DFT results

We ran MS-B86bl on arsenic substituting for silicon in dipalladium silicide (Pd2Si) (Fm-3m) (1 of 8 replaced) and found that its energy of substitution is 0.94 eV.

When a slab model of the (10-10) surface of MgSc3In2 (film thickness ~9 Å, {211}-oriented with respect to the parent cubic axes, Ga in place of the outermost In) is calculated with r2SCAN, the average DOS within approximately ±0.2 eV of the Fermi level is 0.906 states/eV per atom.

We ran PBEsol on neutral hydrogen in an interstitial position in CaTl2Br4 (P-1) (35 atoms per supercell) (remark: doubtful: the moment doesn't fit the electron count, so bands are partly filled on this k-mesh) and found that its total spin magnetic moment of the cell is 0.750 Bohr magnetons and its largest on-site spin moment is 0.116 Bohr magnetons.

We ran r2SCAN on platinum substituting for rhodium in CaRh4P3 (P4/mmm) (1 of 16 replaced) and found that its lattice parameter a is 3.966 angstrom, its length of lattice vector c is 7.634 angstrom, its doped-site bond distance d_avg, averaged over the 4 nearest neighbours is 2.454 angstrom and its change in average atomic volume is 0.336 %.

When the (010) surface of Sc2MnNiO6 (P21/c) (10.7 Å film) is calculated with r2SCAN (remark: not the ground state), the magnetization M is 0.50 μB per atom.

We ran r2SCAN+rVV10 on a neutral vacancy on the lanthanum sublattice in LaRhGe2 (Cmcm) (32 atoms per supercell) and found that its average DOS within approximately ±0.4 eV of the Fermi level is 0.515 states/eV per atom.

When neutral xenon in an interstitial position in B2 YbIn (32-atom supercell, elemental reference states) is calculated with HSE06 (remark: doubtful: it includes the strain energy of another functional's geometry), the energy of formation is 7.34 eV.

We ran HSE06 on AgAlSSe (Cc) and found that its compression modulus is 61 GPa.

When zirconium substituting for yttrium (site 1 of 2) in Y3C (Immm) (1 of 27 replaced) is calculated with optB88-vdW, the average DOS within approximately ±0.4 eV of the Fermi level is 1.132 states/eV per atom.

When RbNaPb2Sb2 (Cm) is calculated with HSEsol+SOC (remark: doubtful: the gap is so narrow that the bands may be crossed or inverted), the calculated band gap Eg is 0.07 eV.

We ran BEEF-vdW on Ta2VO6 (Cm) (remark: doubtful: it includes the strain energy of another functional's geometry) and found that its ΔHf is -2.67 eV per atom.

We ran PBEsol on V2W5C2N5 (P3m1) and found that its ΔHf is -0.59 eV per atom.